With HSE06, we obtain for aluminum-site platinum in alpha-Al₂O₃ (R3̄c, no. 167) (net spin moment: 1 μB for charge -4, 0 μB for charge -5) (remark: it has rearranged away from the named sites; one charge is never the lowest (negative U); the same atoms are lower as another defect; an unsure charge correction) a ΔQ (-4/-5) of 7.66 amu^½ Å and a maximum displacement of any atom between the q = -4 and q = -5 geometries of 0.96 Å.

Calculations on silicon-site manganese in beta-SiC (net spin moment: 4 μB for charge -1, 5 μB for charge -2) with HISS yield a ΔQ (-1/-2) of 0.69 amu^½ Å and a maximum displacement of any atom between the q = -1 and q = -2 geometries of 0.08 Å.

With HSE06, we obtain for O interstitial near the amorphous HfO₂/amorphous Al₂O₃ interface (4.9 Å from interface 1 in a-Al₂O₃, coordinated by 2 Al and 1 O in the 0 charge state and by 3 Al in the -2 charge state) (remark: one site in one model; the defect moves or rebonds away from this site; not converged with the cell's size; its depth differs with its charge; this method missed its lab check; includes rebonding) a ΔQ (0/-2) of 17.6 amu^½ Å.

Calculations on In on Hf's site next to Nb on Hf's site in monoclinic HfO2 (P21/c) (net spin 1 μB at charge -1 and 2 μB at charge -2, in a metastable form at charge -1) with DD-r2SCAN (remark: the pair isn't bound at some charges) yield a ΔQ (-1/-2) of 1.45 amu^½ Å and a maximum displacement of any atom between the q = -1 and q = -2 geometries of 0.11 Å.

With DD-r2SCAN, we obtain for N on O's site in bixbyite In2O3 (Ia-3) (net spin 0 μB at charge +1 and 1 μB at charge 0) (remark: one charge is never the lowest (negative U)) a ΔQ (+1/0) of 5.67 amu^½ Å and a maximum displacement of any atom between the q = +1 and q = 0 geometries of 0.80 Å.

Calculations on N on B's site in BN (F-43m) (net spin 0 μB at charge +2 and 1 μB at charge +1) with HSE06 yield a ΔQ (+2/+1) of 1.70 amu^½ Å and a maximum displacement of any atom between the q = +2 and q = +1 geometries of 0.30 Å.

Calculations on the aluminum-vacancy pair (Al_Si–Va_N) in β-Si₃N₄ (at the N site with 3 Si neighbors (average distance 1.73 Å), spin moment 0 μB in the +2 charge state and 1 μB in the +1 charge state) with HSE06 (remark: one charge is never the lowest (negative U)) yield a ΔQ (+2/+1) of 4.22 amu^½ Å and a maximum displacement of any atom between the q = +2 and q = +1 geometries of 0.48 Å.

With HISS, we obtain for oxygen-site nitrogen in rhombohedral AlLaO₃ (R3̄c, no. 167) (total magnetic moment 0 μB for q = +3 and 1 μB for q = +2, metastable configuration at q = +2) (remark: it has rearranged away from the named sites; one charge is never the lowest (negative U)) a ΔQ (+3/+2) of 3.37 amu^½ Å and a maximum displacement of any atom between the q = +3 and q = +2 geometries of 0.31 Å.

Calculations on the bismuth-chlorine pair (Bi_Si–Clᵢ) in diamond cubic Si (net spin moment: 1 μB for charge +1, 0 μB for charge 0) with HSE06 (remark: it has rearranged away from the named sites; one charge is never the lowest (negative U); the pair isn't bound at some charges) yield a ΔQ (+1/0) of 3.91 amu^½ Å and a maximum displacement of any atom between the q = +1 and q = 0 geometries of 0.42 Å.

Calculations on a single O vacancy near where noncrystalline Al₂O₃ meets the (112̄0) face of ZnO (distance to interface 1 = 1.7 Å, in a-Al₂O₃, Al coordination number 3) with HSE06 (remark: one site in one model; one charge is only metastable; a nearby site is lower; a lower state of another sort isn't counted; a lower structure may be missing; this method missed its lab check; includes rebonding) yield a ΔQ (+2/0) of 14.5 amu^½ Å.

With HSE06, we obtain for a missing In atom near the Al₂O₃/InP(001) interface, In-terminated on the InP side (9.4 Å into the InP from interface 2, the lower cation-terminated (001) face of InP against Al2O3, at a site bonded to 4 P) (remark: one site in one model; the defect moves or rebonds away from this site; this method missed its lab check; includes rebonding) a ΔQ (+1/-3) of 18.0 amu^½ Å.

Calculations on Ir on Ti's site in tetragonal SrTiO3 (I4/mcm) (net spin 2 μB at charge +1 and 1 μB at charge 0) with HSE06 (remark: depends on the cell's size; may include a distortion of the host itself) yield a ΔQ (+1/0) of 1.61 amu^½ Å and a maximum displacement of any atom between the q = +1 and q = 0 geometries of 0.09 Å.

Calculations on a hydrogen interstitial in MgO (magnesium oxide) (Fm3̄m, no. 225) (net spin moment: 0 μB for charge +1, 1 μB for charge 0) with HSE06 (remark: one charge is never the lowest (negative U)) yield a ΔQ (+1/0) of 2.28 amu^½ Å and a maximum displacement of any atom between the q = +1 and q = 0 geometries of 0.86 Å.

Calculations on the tungsten-vacancy pair (W_In–Va_Ga) in InGaZnO₄ (indium gallium zinc oxide) (P2/m, no. 10) (with an ordered cation distribution, In sublattice site surrounded by 6 O at 2.19 Å on average, net spin moment 0 μB when the charge is 0 and 1 μB when it is -1, in a metastable geometry when it is 0) with r²SCAN (remark: the same atoms are lower as another defect; one charge would lose its carrier to a band) yield a ΔQ (0/-1) of 4.85 amu^½ Å and a maximum displacement of any atom between the q = 0 and q = -1 geometries of 0.49 Å.

With HSE06, we obtain for Zn substituting for Hf near the a-HfO₂/a-InGa₃Zn₂O₈ interface (distance to interface 2 = 1.3 Å, in a-HfO₂, O coordination number 6) (remark: one site in one model; a metastable level; involves a charge at which the stack's own anions bond to each other; not converged with the cell's size; a broken-symmetry spin state; this method missed its lab check; includes rebonding) a ΔQ (+2/+1) of 11.2 amu^½ Å.

Calculations on the manganese-sulfur pair (Mn_Ga–S_N) in hexagonal GaN (net spin moment: 3 μB for charge +2, 4 μB for charge +1) with HISS (remark: the pair isn't bound at some charges) yield a ΔQ (+2/+1) of 1.47 amu^½ Å and a maximum displacement of any atom between the q = +2 and q = +1 geometries of 0.16 Å.

With HSE06, we obtain for oxygen-site arsenic in monoclinic ZrO₂ (P2₁/c, no. 14) (at the O site with 3 Zr neighbors (average distance 2.09 Å), spin moment 1 μB in the 0 charge state and 0 μB in the -1 charge state) (remark: it has rearranged away from the named sites; one charge is never the lowest (negative U)) a ΔQ (0/-1) of 2.23 amu^½ Å and a maximum displacement of any atom between the q = 0 and q = -1 geometries of 0.16 Å.

With HSE06, we obtain for interstitial O near the interface of amorphous Al2O3 on bixbyite In2O3(001) (0.4 Å into the amorphous Al2O3 from interface 2, bonded to 2 Al + 1 In at charge +2, bonded to 4 Al at charge -2) (remark: one site in one model; the defect moves or rebonds away from this site; its depth differs with its charge; this method missed its lab check; includes rebonding) a ΔQ (0/-2) of 17.3 amu^½ Å.

Calculations on the tantalum-hydrogen pair (Ta_Hf–Hᵢ) in ordered Hf₀.₅Zr₀.₅O₂ (Pc, no. 7) (total magnetic moment 1 μB for q = +1 and 0 μB for q = 0, metastable configuration at q = +1) with HISS (remark: one charge is never the lowest (negative U)) yield a ΔQ (+1/0) of 4.60 amu^½ Å and a maximum displacement of any atom between the q = +1 and q = 0 geometries of 0.96 Å.

Calculations on aluminum-site sodium in 2H-AlN (total magnetic moment 2 μB for q = 0 and 1 μB for q = -1, metastable configuration at q = -1) with r²SCAN yield a ΔQ (0/-1) of 0.94 amu^½ Å and a maximum displacement of any atom between the q = 0 and q = -1 geometries of 0.09 Å.

Calculations on oxygen-site nitrogen in HfSiO₄ (I4₁/amd, no. 141) (total magnetic moment 0 μB for q = +5 and 1 μB for q = +4, metastable configuration at q = +4) with r²SCAN (remark: it has rearranged away from the named sites; the same atoms are lower as another defect; an unsure charge correction) yield a ΔQ (+5/+4) of 10.28 amu^½ Å and a maximum displacement of any atom between the q = +5 and q = +4 geometries of 1.31 Å.

Calculations on a near-interface V_In in a pseudomorphic In₀.₅Ga₀.₅As/InP(001) heterostructure (5.1-Å depth into In₀.₅Ga₀.₅As relative to interface 1, bonded to 4 As atoms) with HSE06 (remark: one site in one model; the defect moves or rebonds away from this site; not converged with the cell's size; this method missed its lab check; includes rebonding) yield a ΔQ (+1/-2) of 23.7 amu^½ Å.

With HISS, we obtain for calcium-site yttrium in fluorite CaF₂ (total magnetic moment 1 μB for q = 0 and 0 μB for q = -1, metastable configuration at q = 0) (remark: one charge is never the lowest (negative U)) a ΔQ (0/-1) of 2.72 amu^½ Å and a maximum displacement of any atom between the q = 0 and q = -1 geometries of 0.37 Å.

With HSE06, we obtain for near-interfacial V_O in an amorphous La₂O₃/SiO₂ bilayer, both layers amorphous (distance to interface 2 = 4.0 Å, in a-La₂O₃, La coordination number 4) (remark: one site in one model; the glass itself may hold the carrier; the defect moves or rebonds away from this site; not converged with the cell's size; a lower structure may be missing; this method missed its lab check; includes rebonding) a ΔQ (+2/0) of 32.9 amu^½ Å.